Calculated properties

| Crystal | Symmetry | Case | Theory | Result |
|---|---|---|---|---|
| LaCrCl3F3 | Fmm2 | - | optB86b-vdW+U+SOC | maximum atom-resolved spin moment 2.986 μB; largest absolute orbital contribution to an atom's magnetic moment 0.040 μB |
| LaOH | F$\bar{4}$3m, no. 216 | neutral lithium interstitial defect ($\mathrm{Li_{i}}$), 24 atoms/cell | PBEsol+D3 | maximum atom-resolved spin moment 0.174 μB |